Calculated properties

compound & system & theory & remark & mean O-Zr ICOHP (added O bonded to 5 Zr) [eV] & mean O-Zr bond order ICOBI (added O bonded to 5 Zr) \\
\hline
initially bare ZrN(100), after replacing 4.8 N per nm² by O & 0.84 nm² cell & r²SCAN+rVV10 & from a provisional projection & -2.53 & 0.33 \\